{"formula": "Ga_As defect near the Al2O3/In0.5Ga0.5As(001) interface with cation termination", "case": "site 5.0 Å inside In0.5Ga0.5As from interface 1, where the upper (001) face of In0.5Ga0.5As, terminated by cations, meets Al2O3, with 2 Ga and 2 In nearest neighbours", "xc": "r2SCAN", "remark": "one site in one model; one charge is only metastable; the same calculation in HSE06 missed its lab check", "trap energy E_T − E_V for the 0/-1 transition, with respect to the In0.5Ga0.5As valence band [eV]": 0.21, "trap energy E_T − E_V for the -1/-2 transition, with respect to the In0.5Ga0.5As valence band [eV]": 0.57}